Formula; Case; Functional; Remark; Result
a-WO3; reaction W-O + NH3 → W-NH2 + H-O of one molecule with one W-O bond, average of 3 typical bonds; r2SCAN+rVV10; "barely checked against measurements; a learned potential made the glass; its cells are open ones, with large voids; probably about 0.2 eV too low, to judge by coupled cluster on molecules; the search is unsure in glasses with a metal; at some sites the attacked bond doesn't fully break"; saddle-point energy (isolated molecule + pristine glass taken as zero) 0.68 eV
a-ZnSnO3; reaction Zn-O + NH3 → Zn-NH2 + H-O of one molecule with one Zn-O bond, average of 3 typical bonds; PBE0-D3(BJ) on r2SCAN+rVV10 geometries; "barely checked against measurements; a learned potential made the glass; probably about 0.2 eV too low, to judge by coupled cluster on molecules; the search is unsure in glasses with a metal; at some sites it includes a lasting rearrangement of the glass; at some sites the energy may include a settling of the glass"; saddle-point energy (isolated molecule + pristine glass taken as zero) 1.70 eV
amorphous SrTiO3; reaction Sr-O + H2 → Sr-H + H-O of one molecule with one Sr-O bond, mean over 3 typical bonds; rev-vdW-DF2 on r2SCAN+rVV10 geometries; "barely checked against measurements; a learned potential made the glass; probably about 0.2 eV too low, to judge by coupled cluster on molecules; the search is unsure in glasses with a metal; reducing the cations instead may be far more favourable; many such bonds gave no path; at some sites the attacked bond doesn't fully break"; saddle-point energy (isolated molecule + pristine glass taken as zero) 1.75 eV
a-InGaZnO4; reaction Ga-O + NH3 → Ga-NH2 + H-O of one molecule with one Ga-O bond, reaction at Ga in 4-fold O coordination, cleaving a representative 1.84 Å bond to O that is linked to 2 Ga and 1 Zn at 118° and 122° to the cleaved bond; r2SCAN+rVV10; "barely checked against measurements; a learned potential made the glass; other bonds change too; probably about 0.2 eV too low, to judge by coupled cluster on molecules; the search is unsure in glasses with a metal; the attacked bond doesn't fully break"; saddle-point energy (isolated molecule + pristine glass taken as zero) 2.06 eV
BPSG (Si28B6P4O75 model, Si:B:P = 14:3:2); reaction B-O + HBr → B-Br + H-O of one molecule with one B-O bond, lowest identified by screening such bonds; PBE0-D3(BJ) on r2SCAN+rVV10 geometries; "barely checked against measurements; the glass is a bond-switching model; probably about 0.2 eV too low, to judge by coupled cluster on molecules; the attacked bond doesn't fully break"; saddle-point energy (isolated molecule + pristine glass taken as zero) 0.69 eV
amorphous SiCN:H dielectric whose H atomic fraction is 21% (represented by Si46N32C26H28); reaction Si-N + H2 → Si-H + H-N of one molecule with one Si-N bond, at one Si–N bond (1.87 Å) chosen for its low-lying transition state, where the attacked Si has 3 N and 1 C neighbors and the leaving N has 3 Si, at 108° and 133° to the bond; PBE0-D3(BJ) on r2SCAN+rVV10 geometries; "barely checked against measurements; the glass is a bond-switching model; this glass's gap and easiest reactions may be those of defects; probably about 0.2 eV too low, to judge by coupled cluster on molecules"; "saddle-point energy (isolated molecule + pristine glass taken as zero) 1.00 eV; activation energy E_a from the lowest-energy pre-reaction state at the bond 0.19 eV"
amorphous Si2N2O with 1.7 × 10¹⁴ NH2/cm², 3.4 × 10¹⁴ OH/cm² and 3.4 × 10¹⁴ NH/cm²; etch step (*NH)2(*O)Si(OH) + HF(g) + NH3(g) → (*NH)(*O)SiF(OH) + *NH2 + NH3(g) (HF breaking the Si-N back bond, with NH3 as the proton's relay), site: Si, initial bonds: O 1.62 Å, O 1.66 Å, N 1.70 Å, N 1.73 Å, bond broken: 1.73 Å, cell area: 1.18 nm²; HSE06-D3(BJ)//r2SCAN+rVV10; "r2SCAN+rVV10 missed its lab check on barriers; a higher saddle may lie on the way; its edge-sharing tetrahedra may be unusually reactive; one patch of a glass that a learned potential made; one site of one small amorphous model; the surface is metastable, as it has a lower form"; "ΔE‡ measured from the separated reactants -0.52 eV; E(TS) − E(adsorbed products) 0.75 eV"
amorphous GeSe2; reaction Ge-Se + HCl → Ge-Cl + H-Se of one molecule with one Ge-Se bond, at one 2.35 Å bond picked as typical, with the attacked Ge bonded to 4 Se, and the leaving Se to 2 Ge at an angle of 107° to the bond; PBE0-D3(BJ) on r2SCAN+rVV10 geometries; "barely checked against measurements; a learned potential made the glass; probably about 0.2 eV too low, to judge by coupled cluster on molecules; the highest of 2 saddles"; "saddle-point energy (isolated molecule + pristine glass taken as zero) 1.33 eV; activation energy E_a from the lowest-energy pre-reaction state at the bond 1.07 eV"
a-Al3O3N; reaction Al-O + HBr → Al-Br + H-O of one molecule with one Al-O bond, average of 2 typical bonds; r2SCAN on r2SCAN+rVV10 geometries; "barely checked against measurements; a learned potential made the glass; probably about 0.2 eV too low, to judge by coupled cluster on molecules; the search is unsure in glasses with a metal; many such bonds gave no path; the molecule may have easier ways to react; at some sites the attacked bond doesn't fully break"; saddle-point energy (isolated molecule + pristine glass taken as zero) 4.93 eV
a-SnO2; reaction Sn-O + H2 → Sn-H + H-O of one molecule with one Sn-O bond, lowest identified by screening such bonds; r2SCAN on r2SCAN+rVV10 geometries; "barely checked against measurements; a learned potential made the glass; probably about 0.2 eV too low, to judge by coupled cluster on molecules; the search is unsure in glasses with a metal; reducing the cations instead may be far more favourable; the attacked bond doesn't fully break; the H passes by way of another atom"; saddle-point energy (isolated molecule + pristine glass taken as zero) 0.60 eV
amorphous As2Se3; reaction Se-Se + HF → Se-F + H-Se of one molecule with one Se-Se bond, at one 2.37 Å bond picked as typical, with the attacked Se bonded to 1 Se and 1 As, and the leaving Se to 1 Se and 1 As at an angle of 90° to the bond; rev-vdW-DF2 on r2SCAN+rVV10 geometries; "barely checked against measurements; a learned potential made the glass; other bonds change too; probably about 0.2 eV too low, to judge by coupled cluster on molecules"; "saddle-point energy (isolated molecule + pristine glass taken as zero) 1.37 eV; activation energy E_a from the lowest-energy pre-reaction state at the bond 1.68 eV"
amorphous sp²-bonded BN; reaction B-N + HCl → B-Cl + H-N of one molecule with one B-N bond, lowest found in a search over such bonds; r2SCAN on r2SCAN+rVV10 geometries; "barely checked against measurements; the glass is a bond-switching model; probably about 0.2 eV too low, to judge by coupled cluster on molecules; the molecule may have easier ways to react"; saddle-point energy (isolated molecule + pristine glass taken as zero) -0.20 eV